Th4N2Bi2SO (C222, orthorhombic)
functional: r2SCAN meta-GGA
formation energy from the elements: -1.91 eV atom⁻¹

SnAg4SiS2Te4 (Cm, monoclinic), +3.6% uniaxial strain along [010]
functional: HSE06 hybrid DFT
lattice constant a: 7.358 Å
b lattice parameter: 13.86 Å
c lattice constant: 6.823 Å
D_calc: 5.506 g/cm³
mean NN distance: 2.501 Å
shortest Si nearest-neighbour distance: 2.184 Å

Al3InAsSb3 (P3m1, trigonal)
functional: DFT (PBEsol)
calculated smallest direct gap: 0.254 eV

V2AlC (vanadium aluminum carbide) (R3m, rhombohedral)
functional: r2SCAN meta-GGA
D_calc: 4.936 g/cm³
mean NN distance: 2.187 Å
lattice constant a: 2.883 Å
c lattice constant: 19.75 Å
shortest interatomic distance involving V: 2.008 Å
observed: V2AlC (MAX phase, P63/mmc): density = 4.87 g/cm³ (single crystal, theoretical density from lattice constants)

hafnium titanium germanide (Hf2Ti2Ge3) (C2/m, monoclinic)
functional: DFT (PBEsol)
calculated energy band gap: 0.00 eV

manganese iron selenide (MnFe3Se4) (P-42m, tetragonal)
functional: SevenNet-0 (machine-learned potential)
incompressibility: 39 GPa

intermetallic Ca2LaIn9 (I4/mmm, tetragonal)
functional: DFT (PBEsol)
atomic volume: 25.3 Å3/atom

barium strontium aluminum sulfide (BaSrAl4S8) (C222, orthorhombic), +2% biaxial strain in the (100) plane
functional: DFT (PBEsol)
atomic volume: 24.8 Å3/atom

cobalt tungsten germanide (Co2WGe2) (I4/mmm, tetragonal)
functional: PBEsol+SOC
average DOS within approximately ±0.2 eV of the Fermi level: 0.896 states/eV per atom

Ni2Ga2S5 (P63/mmc)
functional: r²SCAN+rVV10
average DOS within approximately ±0.4 eV of the Fermi level: 0.460 states/eV per atom

intermetallic TaV2Rh3Ni6 (C2/m, monoclinic), +4.5% biaxial strain in the (100) plane
functional: r2SCAN meta-GGA
atomic volume: 12.9 Å3/atom

chromium niobium tungsten nitride (Cr2NbWN4) (P3m1, trigonal), +1.6% biaxial strain in the (0001) plane
functional: DFT (PBEsol)
average DOS within approximately ±0.2 eV of the Fermi level: 0.435 states/eV per atom
energy difference ΔE with respect to the unstrained lattice: 8.607 meV/atom
mean in-plane stress (negative in compression): 7.843 GPa

nickel lead hydride (NiPbH6) (R-3m, rhombohedral)
functional: DFT (PBEsol)
softest optical mode frequency at q = 0 (negative if unstable): -37.78 cm⁻¹
mean electronic dielectric constant ε_∞: 10.22
zero-frequency electronic refractive index (directional average): 3.197
birefringence (n_e − n_o): 0.031

HgInAs (C2/m), -1.2% uniaxial strain along [001]
functional: DFT (PBEsol)
remark: doubtful
energy difference ΔE with respect to the unstrained lattice: 0.614 meV/atom

C16H12N8Se2 (P-1, triclinic), at 1.5 GPa
functional: rVV10
atomic volume: 9.7 Å3/atom

SrAg2SnSe4 (I-42m), on the lattice of CaAg2SnSe4
functional: TASK
calculated energy band gap: 1.74 eV